Computed values

## InAuSc [P-62m, no. 189], (10-10) surface plane, 17.6 Å film
r2SCAN results
calculated band gap Eg: 0.00 eV

## Ni5SnAs2 [Immm], (001) surface, 16.7 Å film
MS-PBEl results
calculated band gap Eg: 0.00 eV

## SbAsO3 [P21/c, no. 14], ultrathin sheet, 2 layers
HSE06+D3 results
calculated band gap Eg: 4.86 eV

## Bi5Ba [Immm, no. 71], (100) surface plane, 10.1 Å film
HSE06 results
calculated band gap Eg: 0.00 eV

## Ni7Co4Fe [P-1, no. 2]
LDA results
calculated band gap Eg: 0.00 eV

## Cs4PbGe3Sb4 [Cm]
HSE06 results
calculated band gap Eg: 0.46 eV

## RhTi7 [Immm, no. 71], (100) surface plane, 6.1 Å film
HISS results
calculated band gap Eg: 0.00 eV

## Pt3Pd2Cu [P-3m1], (10-10) surface, 9.4 Å film
PBEsol results
calculated band gap Eg: 0.00 eV

## ZrTiSi4 [Pmma], (100) surface, 10.8 Å film
HSE06 results
calculated band gap Eg: 0.00 eV

## CuAsSe2, (100) film, about 8 Å thick (on the ordered crystal's own axes), with P for the outermost As
HSE06 results
calculated band gap Eg: 0.93 eV

## Al2CuPt2Ti [P2/m, no. 10], (110) surface plane, 7.5 Å film
HSEsol results
calculated band gap Eg: 0.00 eV

## InAgMgSe2S [Cm, no. 8]
HSE06 results
calculated band gap Eg: 1.18 eV

## NiAg2Sr2O2Se2 [I4/mmm, no. 139]
HSE06 results
remark: doubtful
calculated band gap Eg: 0.52 eV

## Ti3VMo4Pd4 [I4mm]
HSE06 results
calculated band gap Eg: 0.00 eV

## Bi4CuAu5 [I4, no. 79], (110) surface plane, 18.2 Å film
HISS results
calculated band gap Eg: 0.00 eV

## Zn3Au2 [P-3m1, no. 164], (0001) surface plane, 10.6 Å film
HSE06 results
calculated band gap Eg: 0.00 eV

## gallium monoxide, thin film exposing the (110) face, about 9 Å thick, with In for the outermost Ga
HSE06 results
remark: doubtful: a missing or small moment may come from starting with too little spin, or none
calculated band gap Eg: 0.00 eV

## WTi2 [I4/mmm, no. 139], (110) surface plane, 11.3 Å film
HSE06 results
calculated band gap Eg: 0.00 eV

## SnPbSe2 [P4/nmm, no. 129]
HSE03 results
remark: doubtful: the k-points may have missed a band edge, or a crossing of bands
calculated band gap Eg: 0.16 eV

## Mo4ZrHfO16 [C2, no. 5]
HSE03 results
calculated band gap Eg: 4.12 eV

## Mo3S2Se4 [Cm, no. 8], ultrathin sheet, 2 layers
r2SCAN results
calculated band gap Eg: 1.06 eV

## Ta2W2VC5 [I4/mmm], (110) surface, 8.7 Å film
HISS results
calculated band gap Eg: 0.00 eV

## Cu3YMg3, thin film exposing the (0001) face, about 9 Å thick (on the ordered crystal's own axes), with Zn for the outermost Mg
r2SCAN results
calculated band gap Eg: 0.00 eV

## ordered Cs0.2Rb0.8I [Immm, no. 71]
HSE06 results
calculated band gap Eg: 4.79 eV

## MoTaN [P4/nmm, no. 129], (110) surface plane, 6.5 Å film
r2SCAN+SOC results
calculated band gap Eg: 0.00 eV

## CuMgP [P63mc, no. 186]
HSE06 results
calculated band gap Eg: 1.01 eV

## Cu3Ni [P-6m2, no. 187], (11-20) surface plane, 3.7 Å film
r2SCAN results
calculated band gap Eg: 0.00 eV
experiment: bulk Cu0.75Ni0.25 (alloy, Fm-3m): band gap = 0 eV (metallic, no gap)

## FeRuLaSi2 [I-4m2, no. 119]
HSE06 results
calculated band gap Eg: 0.00 eV

## MoTaSe4 [Pm, no. 6], ultrathin sheet, 2 layers
HSE12s results
calculated band gap Eg: 0.00 eV

## YLaMg, thin film exposing the (100) face, about 8 Å thick, with In for the outermost Mg
HSE06 results
calculated band gap Eg: 0.00 eV

## HgZn3S3Se [R3m], (11-20) surface, 9.8 Å film
HSE06 results
calculated band gap Eg: 2.47 eV

## Zn6Se4TeS [C222]
r2SCAN results
calculated band gap Eg: 1.84 eV